Simulation summary

1. InGaZnO4 (amorphous, low density, 5.24 g/cm³), H atom (neighbours Ga at 1.61 Å (which has 3 O), In at 2.25 Å (5 O); nearest O at 2.68 and 2.69 Å; H at 2.23 Å) at an O vacancy holding two H (charge 0; as two H on metals; the missing O was bonded to 2 In and 1 Ga; nearest metals Ga at 1.8 Å, In at 2.3 Å, In at 2.4 Å, Ga at 3.2 Å and Ga at 3.4 Å): LAK on r²SCAN geometries (remark: such values missed their lab check, which had only other elements; a learned potential made the glass) C_Q (e²qQ/h) of ²H 0.074 MHz, η (EFG) 0.12